Simulation summary

bilayer of WSSe (Se-W-S from the bottom) on MoSSe (Se-Mo-S from the bottom) in AbA CbC stacking, bottom-up stacking notation, uppercase anions, strained into a commensurate 1×1 cell by HSE06-D3(BJ) on r2SCAN+rVV10 geometries (remark: not checked against measurements; sensitive to the layer spacing, which this method didn't relax) -> relative stacking energy (AbA BaB set to zero) 26.91 meV per unit cell